Computed values

At the r2SCAN meta-GGA level, strontium titanium trioxide in Imma shows a ΔE(VB1–VB2) of 0.00 eV. At the r2SCAN+U level, Cs(UO₂)₂(C₂O₄)₂(OH)·H₂O in P2₁/m shows a ΔE(VB1–VB2) of 0.00 eV. According to r2SCAN+rVV10, At₃FrK₂ in P3̄m1 has a ΔE(VB1–VB2) of 0.00 eV. According to r2SCAN meta-GGA, silver fluorophosphate in C2/c has a ΔE(VB1–VB2) of 0.00 eV.